gas-phase reaction Al(dmap)I2 → Al(CH3N(CH2)CH2CH(CH3)O)I + HI, dmap: 1-dimethylamino-2-propoxide; CCSD(T)//PBE0-D3(BJ) (remark: the same calculation in ωB97M-V missed its lab check on main-group barriers; the saddle lies below the separated products; a bond opens before this saddle, over an unknown barrier); single-step activation enthalpy at 298 K 277.0 kJ mol⁻¹
α-Al2O3, Bi dopant on an Al site, charge q = 0, n_def = 1×10²⁰ cm⁻³; HSE06 (partly with r2SCAN force constants) + T-matrix and Boltzmann transport (remark: the same calculation in r2SCAN missed its lab check); average phonon-defect scattering rate at 2 THz due to the mass difference only 6.6 ns⁻¹; average phonon-defect scattering rate at 3 THz due to the mass difference only 150 ns⁻¹; average phonon-defect scattering rate at 4 THz due to the mass difference only 480 ns⁻¹; average phonon-defect scattering rate at 6 THz due to the mass difference only 75 ns⁻¹; average phonon-defect scattering rate at 8 THz due to the mass difference only 67 ns⁻¹; average phonon-defect scattering rate at 12 THz due to the mass difference only 42 ns⁻¹